ScGa3O6 (space group R3)
functional: DFT (LDA)
remark: doubtful: it includes the strain energy of another functional's geometry
formation energy from the elements: -2.47 eV atom⁻¹

CdO7V2Zn (space group C2, no. 5)
functional: AM05
formation energy from the elements: -1.99 eV atom⁻¹

chalcopyrite copper aluminum sulfide
functional: PBE+D3
remark: doubtful: it includes the strain energy of another functional's geometry
formation energy from the elements: -0.90 eV atom⁻¹

AlAs6Ga3In2 (space group C2, no. 5)
functional: DFT (LDA)
formation energy from the elements: -0.31 eV atom⁻¹

As3Ga3InSb (space group Cm, no. 8)
functional: r2SCAN+SOC
remark: doubtful: it includes the strain energy of another functional's geometry
formation energy from the elements: -0.35 eV atom⁻¹

AsNa3Se3 (space group P213, no. 198)
functional: SevenNet-l3i5 (machine-learned potential)
formation energy from the elements: -0.82 eV atom⁻¹

GeSb2Se2Te2 (space group R-3m, no. 166)
functional: r2SCAN+rVV10
remark: doubtful: it includes the strain energy of another functional's geometry
formation energy from the elements: -0.02 eV atom⁻¹

HfTaTe4 (space group P2/m)
functional: PET-MAD-S 1.6 (machine-learned potential)
remark: doubtful: it includes the strain energy of another functional's geometry
formation energy from the elements: -0.67 eV atom⁻¹